| Compound | Symmetry | System | Theory | Remark | Result |
|---|---|---|---|---|---|
| Ca and Ti co-doped wurtzite AlN (12.5% and 12.5% of cation sites, respectively) | - | zero stress, one Al$_{36}$Ca$_{6}$Ti$_{6}$N$_{48}$ special quasirandom structure (SQS) | HSE06 hybrid DFT | the same calculation in r2SCAN+rVV10 missed its lab check | optical dielectric constant normal to the c-axis 4.70; ε$_{zz}$^∞ (z ∥ c) 4.91 |
| indium-doped Si$_{3}$Ge (P-4m2) containing 2.5×10²⁰ cm⁻³ of substitutional In_Ge (2.08% of that sublattice) | - | ordered-alloy model without spin-orbit coupling, periodic arrangement of neutral dopant atoms, undoped bulk r2SCAN cell dimensions | TASK on r2SCAN geometries | not checked against measurements | calculated host E$_{g}$ without dopants 0.756 eV |
| vacancy on an outer site of S in free-standing monolayer TiS3 | - | - | r2SCAN+rVV10 | not checked against measurements | formation enthalpy of the neutral defect relative to α-S 0.26 eV; E$_{f}$ (q = 0, Ti-rich) -1.23 eV; E$_{f}$ (q = 0, S-rich) 0.26 eV |
| H$_{2}$O$_{2}$ on clean amorphous InGaZnO$_{4}$ | - | coverage 0.86 per nm², reacted: split into O2H (on Zn) and H (on O), 1 O-H bond opened | ωB97M-V//r2SCAN+rVV10 | not checked against measurements; one small patch, and a learned potential made the glass; other products may be lower | E$_{ads}$ for reactive adsorption from the gas phase (negative if exothermic) -1.72 eV |
| uncovered (111) face of iridium | - | O atom (bonded to C, and to Ir of the surface; accepting an H bond from O) of intact adsorbed hexafluoroacetylacetone (enol), adsorbed at an areal density of 0.98/nm² | r2SCAN+rVV10 | - | O-C bond distance 1.39 Å; d(O–Ir_surf) 2.04 Å; H···acceptor distance of the hydrogen bond accepted from O 1.66 Å; vertical position with respect to the top non-H surface atom prior to adsorption 2.0 Å |
| In-Ga-Zn oxide (amorphous, 1:3:6 metal atomic ratio) | - | In atom (with a share of the trapped electrons; neighbours O at 2.14, 2.20, 2.27 and 2.35 Å; nearest metal Zn at 2.58 Å; 3.4 Å from the defect) at an O vacancy holding one H (charge -1; as H on metal; the missing O was bonded to 1 In, 1 Ga and 1 Zn; nearest metals Ga at 2.1 Å, Zn at 2.3 Å, Zn at 3.1 Å, In at 3.4 Å and Zn at 3.5 Å) | HSE06 ΔSCF on r2SCAN geometries | not checked against measurements; a learned potential made the glass; it may ionize in a larger cell; metals trap two of the electrons, and in HSE06 such forms are almost never as stable as charge +1; without the cell's charged background, about 0.2 eV higher per unit of positive charge | E$_{B}$(In 3d) − ⟨E$_{B}$(In 3d, defect-free film)⟩ -0.99 eV |
| rearranged form of amorphous SiO2 with F | - | one impact of a neutral 35 eV Ar atom, incident along the normal, on a line that passes 0.56 Å from F 1.4 Å below the top and 0.92 Å from Si 2.3 Å below the top, slab at 0 K, depths below the host's highest atom, negative above it | r2SCAN molecular dynamics | the total energy wasn't well conserved; one trajectory, not a mean; a learned potential made the glass | substrate kinetic energy E$_{k}$ at 495.9 fs 4.10 eV; substrate kinetic energy E$_{k}$ at 537.9 fs 3.26 eV |
| a-TiO$_{2}$ with a surface OH coverage of 4.1 per nm² | - | reaction O-H* + Hf(NMe2)4 → O-Hf(NMe2)3* + HNMe2 (Hf(NMe2)4 = tetrakis(dimethylamido)hafnium) at a full inhibitor layer of 3-hexyne (bound by hexyne + H* → C6H11*; 2.7 per nm²), less one molecule per cell,, A = 1.46 nm², P = 10 Pa | transition-state theory on HSE06-D3(BJ)//r2SCAN+rVV10 | not checked against measurements; one patch of a glass that a learned potential made; the separated products may be too high; with estimated vibrations | Arrhenius activation energy for product desorption into the gas phase at 250 °C 0.54 eV; decadic logarithm of the rate constant for release of the gaseous product from the surface in s⁻¹ at 250 °C 12.8 |
| otherwise H-terminated Si(110) | - | band of the Si-H stretch of SiH bonded to three Si (2 modes per cell) at the reacting site before the step Cl* + H* → HCl(g) (at two bonded surface atoms (Ge-Cl and Ge-H)), 1.3 nm² supercell | rev-vdW-DF2 | - | ω$_{harm}$ (intensity-weighted mean) 2107 cm⁻¹ |
| a-HfO$_{2}$ with a surface OH coverage of 6.7 per nm² | - | inhibitor layer of acetylacetone (enol) (bound by Hacac + OH* → C5H7O2* + H2O), 1.19 nm² surface unit cell | optB88-vdW//r2SCAN+rVV10 | r2SCAN+rVV10 missed its lab check on layers' densities and losses; one patch of a glass that a learned potential made | stepwise reaction energy per added molecule for a coverage increase from 0 to 0.8 molecules/nm² -0.74 eV; stepwise reaction energy per added molecule for a coverage increase from 0.8 to 1.7 molecules/nm² -0.68 eV; stepwise reaction energy per added molecule for a coverage increase from 1.7 to 2.5 molecules/nm² -0.71 eV; stepwise reaction energy per added molecule for a coverage increase from 2.5 to 3.3 molecules/nm² -0.42 eV; stepwise reaction energy per added molecule for a coverage increase from 3.3 to 4.2 molecules/nm² 0.46 eV |
| silver (Ag) | Fm-3m | freestanding 2.37-nm-thick (111)-oriented thin film, thickness of 10 atomic planes | r2SCAN meta-GGA | not checked against measurements | energy per atom relative to the bulk crystal at 0 K 0.082 eV/atom; (E − E$_{bulk}$)/A at 0 K (A the nominal surface area) 0.90 J m-2 |
| a-In-Ga-Zn-O (In:Ga:Zn = 4:1:1) containing an H_i defect | - | number of atoms: 174, sample index: 1 | DD-PBE0 + transition-state theory with r2SCAN prefactors | a learned potential made the glass; the activation energy is too high, to judge by measurements | log10 diffusion coefficient (cm²/s) of the defect with charge +1 at T = 100 °C -22.3; log10 diffusion coefficient (cm²/s) of the defect with charge +1 at T = 200 °C -17.8; log10 diffusion coefficient (cm²/s) of the defect with charge +1 at T = 300 °C -14.9; log10 diffusion coefficient (cm²/s) of the defect with charge +1 at T = 400 °C -12.8 |
| a-Al$_{2}$O$_{3}$ with a surface OH coverage of 7.2 per nm² | - | inhibitor layer of (dimethylamino)dimethyl(3,3,3-trifluoropropyl)silane (bound by SiMe2(C2H4CF3)(NMe2) + H* → SiC5H10F3* + C2H7N), 1.11 nm² surface unit cell | HSE06-D3(BJ)//r2SCAN+rVV10 | r2SCAN+rVV10 missed its lab check on layers' densities and losses; one patch of a glass that a learned potential made; the slab has a lower form | stepwise reaction energy per added molecule for a coverage increase from 0 to 0.9 molecules/nm² -1.27 eV; stepwise reaction energy per added molecule for a coverage increase from 0.9 to 1.8 molecules/nm² -1.42 eV; stepwise reaction energy per added molecule for a coverage increase from 1.8 to 2.7 molecules/nm² -0.88 eV |
| β-silicon nitride | - | C-on-Si substitution (CSi), minimum-energy configuration at every charge state | r2SCAN meta-GGA | not checked against measurements | defect relaxation volume for q = 0 -11.0 Å^3; strain derivative of the formation energy in charge state 0 under tensile biaxial strain in the (001) plane 272 meV/%; lowest slope of formation energy vs. tensile strain among defect orientations, uniaxial stress along [100], charge 0 63 meV/%; dE_f/dε for uniaxial stress ∥ [100] (ε > 0 in tension, q = 0, max. over orientations) 91 meV/% |
| formation of Al(N(CH$_{3}$)$_{2}$)3Br* and ScBr$_{2}$* from Al(N(CH$_{3}$)$_{2}$)3* and ScBr$_{3}$* on the Al/Sc termination of Al$_{3}$Sc(111) | - | - | rev-vdW-DF2 | - | Sc-Br bond length in the transition state (breaking bond) 3.53 Å; Al-Br separation at the saddle point for the nascent bond 2.71 Å; modulus of the imaginary harmonic frequency of the transition structure on a rigid slab 41 cm⁻¹; net Bader charge of the adsorbate at the transition state -0.96 e; ΔZPE‡ (forward) 0.02 eV |
| 2×1 reconstruction of the clean Si(001) surface | - | reaction SiH2Cl2(g) → SiHCl2* + H* (dissociative adsorption; SiHCl2 goes to the C atom and H to the Si atom) at the two atoms of one dimer (bare Si and bare C), surface cell area 2.36 nm² | r2SCAN+rVV10 | this method missed its lab check on barriers | activation barrier from the adsorbed state 0.23 eV; transition state energy with respect to the isolated reactants -0.28 eV; activation energy of the reverse reaction 2.31 eV; ΔE‡_overall, largest rise from any state to a subsequent one 0.23 eV |
| amorphous In-Ga oxide (In:Ga = 1:5) | - | O atom (bonded to 3 Ga at 1.85 to 1.89 Å), defect-free, quenched sample 1 | LAK on r2SCAN geometries | such values missed their lab check; a learned potential made the glass | oxygen-17 quadrupolar coupling C_Q 5.46 MHz |
| gaseous RuF2(NH2) | - | name: amidodifluororuthenium | binary-encounter-Bethe (BEB) theory on Hartree-Fock orbitals with an ωB97M-V threshold | not checked against measurements; Hartree-Fock's electronic state may differ from DFT's; a ground state's spin is unsure | total ionisation cross section σ$_{ion}$ for 10 eV electrons 0.0312 Å²; total ionisation cross section σ$_{ion}$ for 12 eV electrons 0.115 Å²; total ionisation cross section σ$_{ion}$ for 15 eV electrons 0.596 Å²; total ionisation cross section σ$_{ion}$ for 20 eV electrons 1.94 Å²; total ionisation cross section σ$_{ion}$ for 30 eV electrons 4.63 Å²; total ionisation cross section σ$_{ion}$ for 50 eV electrons 7.30 Å² |
| In-Ga-Zn oxide (amorphous, 2:2:1 metal atomic ratio) | - | O atom (bonded to 2 In and 2 Ga; to 2 In and 1 Ga without the defect; 3.34 Å from the defect) at interstitial H (charge -1; as a hydroxyl; nearest metals Ga at 2.7 Å, In at 2.7 Å, In at 2.8 Å, In at 2.9 Å and In at 3.1 Å) | r2SCAN meta-GGA | not checked against measurements; a learned potential made the glass; metals trap two of the electrons, and in HSE06 such forms are almost never as stable as charge +1; without the cell's charged background, about 0.2 eV higher per unit of positive charge; with the core hole its sign may differ | O 1s binding energy shift in the initial-state approximation, relative to the O mean in the pristine film -0.53 eV; initial-state O 1s core-level binding energy shift relative to the same atom in the defect-free structure -0.03 eV |
| the gas-phase protolysis Cu(hfac)(vtms) + HCl → Cu(vtms)Cl + Hhfac | - | Hhfac: hexafluoroacetylacetone (enol), hfac: hexafluoroacetylacetonate, vtms: vinyltrimethylsilane, SiC5H12 | PW6B95-D3(BJ)//ωB97X-D3(BJ) | the same calculation in ωB97M-V missed its lab check on transition metals' reaction enthalpies | enthalpy change of the reaction at 298 K 16.0 kJ/mol |
| gas-phase reaction VO(OiPr)3 + HF → VOF(OiPr)2 + iPrOH | - | - | ωB97M(2)//PBE0-D3(BJ) | not checked against measurements; the barrier from the reactants' complex may be much higher | Δ‡H (one step, 298 K, from separated reactants) 5.9 kJ/mol |
| product complex of the gas-phase ligand exchange Ru(Me-amd)2(CO)2 + Si2H6 → RuH(Me-amd)(CO)2 + CH3NC(CH3)N(CH3)SiH2SiH3 | - | singlet; Me-amd: N,N'-dimethylacetamidinate | PBE0-D3(BJ)//ωB97X-D3(BJ) | not checked against measurements | enthalpy relative to the separated reactants at 298 K -73.9 kJ/mol |
| gas-phase reaction Mo(OiPr)6 + H2O → Mo(OH)(OiPr)5 + iPrOH | - | - | r2SCAN-D4//PBE0-D3(BJ) | not checked against measurements; the barrier from the reactants' complex may be much higher | Δ‡H (one step, 298 K, from separated reactants) 56.5 kJ/mol |
| Zr$_{5}$Sb$_{3}$As | P6$_{3}$/mcm | r²SCAN geometry | r2SCAN + Boltzmann transport with a constant mean free path | this method missed its lab check; a component's sign depends on the scattering that is assumed | ordinary low-field Hall coefficient R$_{H}$ for B ∥ a at 295 K (negative for electrons) -5.51 ×10⁻¹⁰ m³/C; low-field ordinary Hall coeff. (295 K, B ∥ c, n-type negative) 1.17 ×10⁻¹⁰ m³/C; direction-averaged ordinary low-field Hall coefficient R$_{H}$ at 295 K (negative for electrons) -3.29 ×10⁻¹⁰ m³/C |